Computed values

1. Be2NaP3Zn2 in No. 160, ordered R3m structure with 67% unlike-atom pairs: TPSS (remark: doubtful: it includes the strain energy of another functional's geometry) ΔE relative to the R-3m ordered structure (67% unlike pairs) -31.40 meV per atom